DFT results

crystal  symmetry  case  method  result
V2CoSn  Immm  -  DFT (r2SCAN)  cell volume per atom 14.0 Å^3/atom
Ba₂BiBr  R3̄m, no. 166  -  HSEsol  bulk elastic modulus 22 GPa
MnIrCoPb  F4̄3m, no. 216  -  HSE12s  calculated electronic band gap 0.00 eV
MgNi2O4  I41/a  no spin  rSCAN  mean density of states in a window of roughly ±0.4 eV centred on EF 0.967 states/eV per atom